Computed values

Crystal	Case	Method	Remark	Quadrupole coupling C_Q of ¹⁷O [MHz]
a-InGaZnO₄ at a low density of 5.24 g/cm³	O atom (bonded to 1 In and 2 Zn; 3.00 Å from the defect) at an O vacancy holding one H (charge +1; as H on metal; the missing O was bonded to 2 Ga and 1 Zn; nearest metals Ga at 1.8 Å, Zn at 2.0 Å, Ga at 2.7 Å, Zn at 3.1 Å and Zn at 3.6 Å)	HSE06 on r²SCAN geometries	such values missed their lab check; a learned potential made the glass	5.02